First-principles data

PET-OMat-S (machine-learned potential) predicts that substitutional gadolinium on the neodymium site in C15 NdPt2 (site fraction 1/8) has a substitution energy of -0.19 eV. r2SCAN+D3(BJ) predicts that substitutional silicon on the germanium site in C1 Ge1 Hf3 N1 (P-3m1) (site fraction 1/6) has a substitution energy of 0.10 eV. HSE06 predicts that Br substituting for Te (site 1 of 7) in TiMo3STe7 (Pm) (1 in 14) (remark: doubtful: it includes the strain energy of another functional's geometry) has a substitution energy of 0.35 eV. PBEsol gives substitutional copper on the platinum site in Pt1 Sb1 Te1 (P2_13) (site fraction 1/8) a substitution energy of 0.97 eV.